| formula | case | method | remark | result |
|---|---|---|---|---|
| a-InGaO (In:Ga = 1:2) | O atom (bonded to 1 In and 3 Ga at 1.90 to 2.15 Å), no defects, quench #7 | DFT (r2SCAN) | such values missed their lab check; a learned potential made the glass; the sign means little, as η is near 1 | quadrupole coupling C_Q of ¹⁷O -3.42 MHz; field-gradient asymmetry η 0.97 |
| amorphous 2:1:1 indium-gallium-zinc oxide | O atom (bonded to 1 In and 2 Ga; 3.18 Å from the defect) at an O vacancy with one H 2.2 Å away (charge -1; as H on metal; the missing O was bonded to 1 In and 2 Ga; the metals nearest to the vacant site are Ga at 1.0 Å, Ga at 1.8 Å, In at 2.7 Å, In at 3.0 Å and Zn at 3.4 Å) | HSE06 on r2SCAN geometries | such values missed their lab check; a learned potential made the glass; metals trap two of the electrons, and in HSE06 such forms are almost never as stable as charge +1 | quadrupole coupling C_Q of ¹⁷O -3.69 MHz |
| amorphous 3:2:1 indium-gallium-zinc oxide | O atom (bonded to 3 In and 1 Zn; to 3 In without the defect; 2.27 Å from the defect) at interstitial H (charge -1; as a hydroxyl; nearest metals Zn at 2.4 Å, Zn at 2.6 Å, Ga at 2.7 Å, In at 2.7 Å and In at 3.0 Å) | DFT (r2SCAN) | such values missed their lab check; a learned potential made the glass; metals trap two of the electrons, and in HSE06 such forms are almost never as stable as charge +1; includes a lasting rearrangement of the glass; the sign means little, as η is near 1 | quadrupole coupling C_Q of ¹⁷O -2.11 MHz; field-gradient asymmetry η 0.96 |
| a-InGaO (In:Ga = 2:1) | O atom (bonded to 1 In and 3 Ga; to 1 In and 2 Ga without the defect; 3.24 Å from the defect) at an O vacancy holding one H (charge -1; as H on metal; the missing O was bonded to 2 In and 1 Ga; nearest metals Ga at 1.5 Å, In at 2.0 Å, In at 2.6 Å, In at 3.2 Å and Ga at 3.2 Å) | LAK on r2SCAN geometries | such values missed their lab check; a learned potential made the glass; it may ionize in a larger cell; metals trap two of the electrons, and in HSE06 such forms are almost never as stable as charge +1 | quadrupole coupling C_Q of ¹⁷O 3.18 MHz |
| a-InGaO (In:Ga = 3:1) | O atom (bonded to 3 In; to 4 In without the defect; 3.35 Å from the defect) at interstitial H (charge -1; as a hydroxyl; nearest metals In at 2.6 Å, In at 2.6 Å, In at 3.0 Å, In at 3.0 Å and Ga at 3.2 Å) | DFT (r2SCAN) | such values missed their lab check; a learned potential made the glass; it may ionize in a larger cell; metals trap two of the electrons, and in HSE06 such forms are almost never as stable as charge +1; includes a lasting rearrangement of the glass | quadrupole coupling C_Q of ¹⁷O 5.20 MHz; field-gradient asymmetry η 0.08 |
| amorphous 1:3:6 indium-gallium-zinc oxide | O atom (bonded to 3 Ga at 1.88 to 1.92 Å), no defects, quench #8 | DFT (r2SCAN) | such values missed their lab check; a learned potential made the glass | quadrupole coupling C_Q of ¹⁷O 4.50 MHz; field-gradient asymmetry η 0.53 |
| amorphous In-Zn oxide (In:Zn = 1:2) | O atom (bonded to 2 In and 2 Zn; 3.54 Å from the defect) at interstitial H (charge -1; as a hydroxyl; nearest metals Zn at 2.3 Å, Zn at 2.5 Å, In at 2.6 Å, In at 2.6 Å and In at 2.8 Å) | LAK on r2SCAN geometries | such values missed their lab check; a learned potential made the glass; it may ionize in a larger cell; metals trap two of the electrons, and in HSE06 such forms are almost never as stable as charge +1; includes a lasting rearrangement of the glass | quadrupole coupling C_Q of ¹⁷O 2.96 MHz |
| amorphous In-Ga-Zn oxide (In:Ga:Zn = 10:1:1) | O atom (bonded to 3 In; to 4 In without the defect; 1.89 Å from the defect) at interstitial H (charge +1; as a hydroxyl; nearest metals In at 2.8 Å, In at 2.9 Å, In at 2.9 Å, In at 3.0 Å and In at 3.0 Å) | DFT (r2SCAN) | such values missed their lab check; a learned potential made the glass; includes a lasting rearrangement of the glass | quadrupole coupling C_Q of ¹⁷O 4.45 MHz; field-gradient asymmetry η 0.62 |